First-principles data

Task: estimate the PBEsol result for the neutral point defect In_i in InGa6P7 (P1) (28-atom host supercell, chemical potentials taken from the elemental phases) (remark: doubtful).
Answer: formation enthalpy 4.0 eV

Task: estimate the PBEsol+DMFT result for the neutral point defect Co_P (next to 2 Co, 4 Cr and 2 P) in CoCrP2 (Pmc2_1) (periodic cell with 32 atoms).
Answer: largest screened d-shell local moment in the paramagnetic phase 0.773 μB and largest unscreened (instantaneous) d-shell local moment 2.056 μB

Q: What does PBEsol give for Pt3Ag5 (Cmmm)?
A: The K_0 is 170 GPa.

Q: What does PBEsol give for the point defect S_N in Sc3SnCN (P-3m1) (1-in-6 replacement)?
A: The substitution energy is 0.6 eV.

Task: estimate the PBEsol result for In5AlP4Sb2 (Cm).
Answer: computed bandgap energy 0.0 eV

Q: What does PET-MAD-S 1.6 (machine-learned potential) give for Ag3Te (Pm-3m)?
A: The mean atomic volume is 20 Å^3/atom.

Task: estimate the PBEsol result for Y4GaAu3 (Cm).
Answer: D_calc 9.172 g/cm^3, average distance from each atom to its closest neighbor 2.915 Å, lattice constant a 7.442 Å, b 9.080 Å, lattice parameter c 5.883 Å and interaxial angle β in the conventional cell 112.2 deg

Task: estimate the LDA result for the neutral point defect V_Sb in La2Sb (P4/nmm) (24-atom cell, La-rich growth conditions) (remark: doubtful: it includes the strain energy of another functional's geometry).
Answer: formation enthalpy 1.8 eV

Task: estimate the r2SCAN result for U4B3C5 (Pmm2).
Answer: lattice constant a 3.233 Å, b 3.645 Å and lattice parameter c 11.80 Å

Task: estimate the PBEsol result for the neutral point defect V_Hg (site 5 of 5) in Hg5ZnTe6 (P3m1) (periodic cell with 48 atoms) (remark: doubtful).
Answer: net μ_spin per cell 0.473 μB and maximum local spin moment 0.034 μB

Task: estimate the r2SCAN result for the point defect Ca_Ba (10-fold site) in Ba2GeBi2 (C2/m) (1-in-12 replacement).
Answer: substitution energy 0.9 eV

Task: estimate the r2SCAN result for the neutral point defect V_In (site 1 of 8) in a sheet of ordered InTe0.125S0.25Se0.625 (periodic cell with 32 atoms) (remark: doubtful).
Answer: net μ_spin per cell 0.333 μB and maximum local spin moment 0.041 μB

Q: What does r2SCAN+rVV10 give for the (100) surface of Rh2Si (Pnma) (10.7 Å film) (remark: doubtful: it includes the strain energy of another functional's geometry)?
A: The E_surf is 2.7 J/m^2.

Q: What does PBEsol give for the neutral point defect V_Pd (site 5 of 5) in Pd14AuBi (P4/mmm) (32-atom host supercell, chemical potentials taken from the elemental phases)?
A: The formation enthalpy is 1.2 eV.

Task: estimate the PET-OMat-S (machine-learned potential) result for AgCuS (Pnma).
Answer: heat of formation -0.1 eV atom⁻¹

Task: estimate the r2SCAN result for In substituting for Ge (next to 3 Ge, 2 Ni, 2 Pd and 2 Zr) in Zr2PdNiGe4 (Pm) (1 in 16).
Answer: density of states within about 0.4 eV of the Fermi energy 0.356 states/eV per atom

Q: What does r2SCAN+SOC give for Nb2RhAu2 (Immm) (remark: doubtful: it includes the strain energy of another functional's geometry)?
A: The heat of formation is -0.3 eV atom⁻¹.

Task: estimate the PET-OMAD-S (machine-learned potential) result for Ti2Ta2C3 (C2/m).
Answer: softest optical mode frequency at q = 0 (negative if unstable) 150.4 1/cm

Task: estimate the HSE06 result for a (11-20)-oriented surface of Ce2O2S (P-3m1) (thickness t = 5.9 Å) (remark: doubtful: it includes the strain energy of another functional's geometry).
Answer: E_surf 0.9 J/m^2

Q: What does HSE06 give for a neutral Al vacancy (next to 6 Al, 6 Rh and 2 Ru) in RuRh3Al4 (Pmmm) (32-atom cell)?
A: The density of states within about 0.4 eV of the Fermi energy is 0.231 states/eV per atom.

Q: What does PBEsol+U give for the (010) surface of Na2Li2NpO5 (Cm) (6.7 Å film) (remark: doubtful: it includes the strain energy of another functional's geometry)?
A: The E_surf is 0.5 J/m^2.

Task: estimate the PBEsol result for the (100) surface of CrB (Cmcm) (5.8 Å film).
Answer: average distance from each atom to its closest neighbor 1.921 Å, slab thickness between the outermost nuclei 4.353 Å and shortest interatomic distance 1.731 Å

Q: What does r2SCAN give for a (010)-oriented surface of GaO (Immm) (thickness t = 4.0 Å)?
A: The electron affinity χ is 2.7 eV.

Q: What does LDA give for a (11-20)-oriented surface of HfNi2As2 (P-3m1) (thickness t = 3.9 Å) (remark: doubtful: it includes the strain energy of another functional's geometry)?
A: The E_surf is 1.4 J/m^2.